formula, space group, case, functional, remark, result
Ga-Zn-O in the amorphous phase (Ga:Zn at. ratio 1:2), -, "Ga atom (bonded to 4 O; 3.65 Å from the defect) at an O vacancy holding one H (charge +1; as H on metal; the missing O was bonded to 1 Ga and 3 Zn; nearest metals Ga at 1.8 Å, Zn at 2.3 Å, Zn at 2.4 Å, Zn at 2.5 Å and Zn at 3.6 Å)", DFT (r2SCAN), "such values missed their lab check; a learned potential made the glass; the sign means little, as η is near 1", quadrupole coupling C_Q of ⁷¹Ga 17.5 MHz; field-gradient asymmetry η 0.97
In-Ga-O in the amorphous phase (In:Ga at. ratio 1:1), -, "H atom (neighbours Ga at 1.63 Å (which has 4 O), In at 2.06 Å (5 O); nearest O at 2.52 and 2.55 Å) at an O vacancy holding two H (charge 0; as two H on metals; the missing O was bonded to 2 In and 1 Ga; nearest metals Ga at 1.7 Å, In at 2.2 Å, In at 2.2 Å, In at 3.6 Å and Ga at 3.7 Å)", HSE06 on r²SCAN geometries, "such values missed their lab check, which had only other elements; a learned potential made the glass", quadrupole coupling C_Q of ²H 0.071 MHz; field-gradient asymmetry η 0.09
N2H4 on amorphous HfO2 (6.7 F per nm²), -, molecularly adsorbed at 0.84 per nm², rev-vdW-DF2//r²SCAN+rVV10, "not checked against measurements; one small patch, and a learned potential made the glass; the surface is metastable, as it has a lower form; a bond of the surface opens", adsorption energy (negative if bound) -1.66 eV
α-TeO2, P41212, Ag_i center, r²SCAN with HSE06 band edges, a lower state may be missing; less sure for a partly filled d or f shell; an unsure finite-size correction; the carriers may be the host's own; a charge may not be stable; the host's gap may be too narrow, transition level above valence band (+3/+2) 0.46 eV; transition level below conduction band (+3/+2) 3.71 eV